Computed values

GeSi2Ta2V [Cmmm]
functional: r2SCAN
crystallographic density Dx: 9.944 g/cc
mean nearest-neighbour distance: 2.524 Å
unit cell dimension a: 3.503 Å
lattice parameter b: 4.606 Å
c-axis lattice parameter: 11.21 Å
average Ta-site bond length (12 nearest neighbors): 2.847 Å

Ag4LaY [F-43m]
functional: r2SCAN
crystallographic density Dx: 8.167 g/cc
mean nearest-neighbour distance: 3.028 Å
unit cell dimension a: 8.124 Å
average Ag-site bond length (6 nearest neighbors): 2.872 Å

CaInScSe3 [Cmcm]
functional: PBEsol
crystallographic density Dx: 4.636 g/cc
mean nearest-neighbour distance: 2.745 Å
unit cell dimension a: 3.886 Å
lattice parameter b: 14.25 Å
c-axis lattice parameter: 11.30 Å
average Ca-site bond length (4 nearest neighbors): 2.821 Å

InPt [P63/mmc]
functional: r2SCAN
crystallographic density Dx: 12.65 g/cc
mean nearest-neighbour distance: 2.750 Å
unit cell dimension a: 4.108 Å
c-axis lattice parameter: 5.570 Å
average In-site bond length (6 nearest neighbors): 2.750 Å

SrCdSi [P63/mmc]
functional: r2SCAN
crystallographic density Dx: 4.758 g/cc
mean nearest-neighbour distance: 2.898 Å
unit cell dimension a: 4.552 Å
c-axis lattice parameter: 8.875 Å
average Cd-site bond length (3 nearest neighbors): 2.628 Å

NaRbS [P42/mmc]
functional: HSE06
crystallographic density Dx: 2.391 g/cc
mean nearest-neighbour distance: 3.165 Å
unit cell dimension a: 5.181 Å
c-axis lattice parameter: 7.269 Å
average Na-site bond length (4 nearest neighbors): 3.165 Å

Pb3S8Sn [P422]
functional: r2SCAN
crystallographic density Dx: 5.863 g/cc
mean nearest-neighbour distance: 2.413 Å
unit cell dimension a: 6.132 Å
c-axis lattice parameter: 7.507 Å
mean bond length at the Pb site for 8-fold coordination: 3.092 Å
mean bond length at the Sn site for 8-fold coordination: 3.051 Å

Ge3S3SeSn [R3m]
functional: PBEsol
crystallographic density Dx: 5.057 g/cc
mean nearest-neighbour distance: 2.648 Å
unit cell dimension a: 3.868 Å
c-axis lattice parameter: 38.92 Å
average Ge-site bond length (6 nearest neighbors): 2.734 Å

Sn2SiN4 [P21/m]
functional: r2SCAN
crystallographic density Dx: 5.296 g/cc
mean nearest-neighbour distance: 1.858 Å
unit cell dimension a: 8.416 Å
lattice parameter b: 3.233 Å
c-axis lattice parameter: 8.446 Å
cell angle beta (conventional cell): 118.7 deg

Al4CaCd [F-43m]
functional: r2SCAN
crystallographic density Dx: 3.551 g/cc
mean nearest-neighbour distance: 2.937 Å
unit cell dimension a: 7.868 Å
average Cd-site bond length (16 nearest neighbors): 3.299 Å

CsI6LaLiNa [R3]
functional: r2SCAN
crystallographic density Dx: 4.042 g/cc
mean nearest-neighbour distance: 3.167 Å
unit cell dimension a: 8.182 Å
c-axis lattice parameter: 22.60 Å
mean bond length at the Na site for 6-fold coordination: 3.259 Å
mean bond length at the Li site for 6-fold coordination: 3.091 Å

Cd3S2Te2Zn [Cm]
functional: r2SCAN
crystallographic density Dx: 5.317 g/cc
mean nearest-neighbour distance: 2.532 Å
unit cell dimension a: 14.26 Å
lattice parameter b: 4.296 Å
c-axis lattice parameter: 7.493 Å
cell angle beta (conventional cell): 100.8 deg

K3RbSe4Zn2 [Cm]
functional: HSE06
crystallographic density Dx: 3.515 g/cc
mean nearest-neighbour distance: 2.857 Å
unit cell dimension a: 15.09 Å
lattice parameter b: 6.521 Å
c-axis lattice parameter: 7.052 Å
cell angle beta (conventional cell): 117.9 deg

GeSi5Sn4 [Imm2]
functional: r2SCAN
crystallographic density Dx: 4.416 g/cc
mean nearest-neighbour distance: 2.514 Å
unit cell dimension a: 4.158 Å
lattice parameter b: 4.182 Å
c-axis lattice parameter: 29.76 Å
mean bond length at the Si site for 4-fold coordination: 2.514 Å

CoGaMnW [I4/mmm]
functional: PBEsol
crystallographic density Dx: 12.41 g/cc
mean nearest-neighbour distance: 2.475 Å
unit cell dimension a: 4.063 Å
c-axis lattice parameter: 11.92 Å
mean bond length at the Co site for 12-fold coordination: 2.639 Å
mean bond length at the Mn site for 12-fold coordination: 2.637 Å

MgO (magnesia) [R3m]
functional: r2SCAN
crystallographic density Dx: 2.824 g/cc
mean nearest-neighbour distance: 1.973 Å
unit cell dimension a: 3.256 Å
c-axis lattice parameter: 23.23 Å
average Mg-site bond length (4 nearest neighbors): 1.975 Å
lab value: MgO (periclase, Fm-3m): density = 3581 kg/m³ (X-ray density)

GaIn3LuN5 [R3m]
functional: r2SCAN
crystallographic density Dx: 7.319 g/cc
mean nearest-neighbour distance: 2.100 Å
unit cell dimension a: 3.483 Å
c-axis lattice parameter: 42.72 Å
average Lu-site bond length (4 nearest neighbors): 2.164 Å

Al3Ga2InSb6 [P3m1]
functional: r2SCAN
crystallographic density Dx: 4.888 g/cc
mean nearest-neighbour distance: 2.683 Å
unit cell dimension a: 4.386 Å
c-axis lattice parameter: 21.73 Å
Sb-site bond distance averaged over the first neighbor shell: 2.691 Å

Al2Au2S3Se [C2]
functional: HSE06
crystallographic density Dx: 5.960 g/cc
mean nearest-neighbour distance: 2.315 Å
unit cell dimension a: 12.07 Å
lattice parameter b: 5.729 Å
c-axis lattice parameter: 5.732 Å
cell angle beta (conventional cell): 118.8 deg

BaO2 [Immm]
functional: r2SCAN
crystallographic density Dx: 5.121 g/cc
mean nearest-neighbour distance: 1.905 Å
unit cell dimension a: 4.498 Å
lattice parameter b: 4.648 Å
c-axis lattice parameter: 5.252 Å
mean bond length at the Ba site for 8-fold coordination: 2.739 Å
lab value: BaO2 (tetragonal, I4/mmm): density = 5.43 g/cm³

AlAs2Ga3N2 [P3m1]
functional: r2SCAN
crystallographic density Dx: 5.151 g/cc
mean nearest-neighbour distance: 2.112 Å
unit cell dimension a: 3.596 Å
c-axis lattice parameter: 11.92 Å
average Al-site bond length (4 nearest neighbors): 2.351 Å

AgAu3Nb [Cm]
functional: r2SCAN
crystallographic density Dx: 15.14 g/cc
mean nearest-neighbour distance: 2.816 Å
unit cell dimension a: 8.963 Å
lattice parameter b: 4.221 Å
c-axis lattice parameter: 6.336 Å
cell angle beta (conventional cell): 133.6 deg

Pb2HfSnO6 [Imm2]
functional: r2SCAN
crystallographic density Dx: 8.923 g/cc
mean nearest-neighbour distance: 2.120 Å
unit cell dimension a: 5.478 Å
lattice parameter b: 5.486 Å
c-axis lattice parameter: 10.00 Å
average Sn-site bond length (6 nearest neighbors): 2.084 Å

Sr2AlNbO6 (strontium aluminum niobate) [Fm-3m], +0.5% biaxial strain in the (110) plane
functional: r2SCAN
crystallographic density Dx: 5.463 g/cc
mean nearest-neighbour distance: 2.089 Å
shortest Nb nearest-neighbour distance: 1.984 Å
longest Nb bond length in the first coordination shell: 1.988 Å
strain perpendicular to the (110) plane: -0.296 %